Simulation summary

| compound | space group | theory | remark | mean electron effective mass [m_e] |
|---|---|---|---|---|
| trigonal BiK₃Nb₂O₉ | P-3m1 | vdW-DF3-opt1 | - | 0.37 |
| monoclinic Cr₃Rb₃S₅Te | Cm | r²SCAN | doubtful | 0.57 |